Calculations on Ba2NiSbO6 (space group Fm-3m) with PBEsol yield a density of states within about 0.4 eV of the Fermi level of 0.413 states/eV per atom, a shear modulus (Hill average) of 91.25 GPa, a Young's modulus (Hill average) of 228.1 GPa, an elastic constant C11 of 257.9 GPa, an elastic constant C12 of 98.85 GPa and an elastic constant C44 of 100.0 GPa. With HSE06, we obtain for a neutral Si-on-Ge antisite (site 4 of 8) in ordered Si₀.₅Ge₀.₅ (space group R3m) (48-atom cell, Si-rich) (remark: doubtful: it includes the strain energy of another functional's geometry) a formation energy of 0.01 eV. Calculations on Fe5Co3Ni2 (space group C2/m) with EAM (force field) yield a bulk modulus of 163 GPa. Calculations on the (001) facet of FeSeS (space group P2₁3) (5.5 Å film) with HSE12 yield a calculated band gap of 3.34 eV. With HSEsol, we obtain for the (001) surface of CoCu2Al8 (space group C2/m) (5.0 Å film) a work function of 4.14 eV. Calculations on PdZnF₄ (space group I4̄) with HSE06 yield a calculated widest gap near the Fermi level of 3.775 eV and a calculated gap between filled and empty levels of 3.775 eV. With PBEsol+DMFT, we obtain for the (100) facet of MnCoSn₄ (space group I422) (12.9 Å film) a largest lasting moment of a d shell in the paramagnet of 3.244 μB and a largest instantaneous moment of a d shell of 3.437 μB. Calculations on a Pd atom occupying an Ir lattice site in CsBaIrH₆ (space group F4̄3m) (1 in 8) with r2SCAN+rVV10 yield a net spin moment of the cell of 1 μB and a largest spin moment on one atom of 0.194 μB. Calculations on a neutral Cu monovacancy (10-fold site) in MgCuAs (space group P3m1) (54-atom cell) with HSE06 (remark: doubtful: the average over energy may be far from the value at the Fermi level itself, and can even change the other way) yield a density of states within about 0.4 eV of the Fermi level of 0.052 states/eV per atom. Calculations on the (100) facet of InGa₃Al₂As₆ (space group C2) (18.2 Å film) with TASK yield a calculated smallest direct gap of 1.779 eV. With WC, we obtain for the (112̄0) facet of TiNbAl (space group P6₃/mmc) (9.2 Å film) a calculated band gap of 0.00 eV. With r2SCAN, we obtain for the (11-20) surface of Ti4TaRu3Cu2 (space group R3m) (8.7 Å film) a density of states within about 0.2 eV of the Fermi level of 0.825 states/eV per atom. With WC, we obtain for a Ru atom occupying an In lattice site (11-fold site) in Ni₂In₃ (space group P3̄m1) (1 in 18) a density of states within about 0.4 eV of the Fermi level of 0.504 states/eV per atom. Calculations on Sn substituting for Bi in Pd3Bi2MnO8 (space group P-1) (1 in 4) with r2SCAN yield a lattice constant a of 5.547 Å, a lattice constant b of 5.896 Å, a lattice constant c of 6.522 Å, a mean distance from the doped site to its 7 nearest neighbours of 2.508 Å and a change in volume per atom of -0.869 %. With PBEsol, we obtain for the (001) facet of AuAg₄ (space group I4/mmm) (10.3 Å film) (remark: doubtful) a work function of 4.31 eV. With optB86b-vdW, we obtain for a neutral O monovacancy (site 5 of 8) in ordered Hf₀.₂₅Ti₀.₇₅O₂ (space group Cm) (36-atom cell, from the pure elements) (remark: doubtful: it includes the strain energy of another functional's geometry) a formation energy of 6.16 eV. Calculations on ZnTa₂SO₅ (space group P1) (middle pair) with DD-r2SCANH yield a calculated widest gap near the Fermi level of 4.150 eV and a calculated gap between filled and empty levels of 4.150 eV. With DD-r2SCANH, we obtain for a neutral Se interstitial in cesium hexachloroselenate (space group Fm3̄m) (36-atom cell) a largest spin moment on one atom of 0.309 μB. Calculations on the (110) facet of TiSnS₄ (space group Imma) (10.0 Å film) with PET-OMat-S (machine-learned potential) yield a surface energy of 0.25 J/m2. With HSE06, we obtain for a neutral W-on-Rh antisite in W₃RhB₃ (space group Cmcm) (42-atom cell) a density of states within about 0.4 eV of the Fermi level of 0.298 states/eV per atom. Calculations on a Ni atom occupying an Al lattice site (next to 9 Al and 5 Ru) in Ru₂Al₃ (space group I4/mmm) (1 in 27) with r2SCAN+rVV10 yield a density of states within about 0.4 eV of the Fermi level of 0.403 states/eV per atom. With r2SCAN, we obtain for the (110) facet of VRhNiZn (space group P4mm) (5.7 Å film) a work function of 4.73 eV. Calculations on the (010) facet of TiCo₂NiSi₂ (space group P2₁/m) (7.3 Å film) with PBEsol yield a density of states within about 0.2 eV of the Fermi level of 0.764 states/eV per atom. With r2SCAN, we obtain for a neutral Zn-on-S antisite (next to 3 Cr and 1 Zn) in Cr4ZnGaS8 (space group I-4m2) (28-atom cell) a density of states within about 0.4 eV of the Fermi level of 0.248 states/eV per atom, a spin polarisation near the Fermi level of 36.07 %, a net spin moment of the cell of 26.53 μB and a largest spin moment on one atom of 3.313 μB.